Computed values

According to r²SCAN, monoclinic NaCa2AsTe4 (space group Cm) has an atomic volume of 30.7 Å^3/atom. At the r²SCAN level, orthorhombic Ca2AcHF6 (space group Imm2) shows an atomic volume of 13.3 Å^3/atom.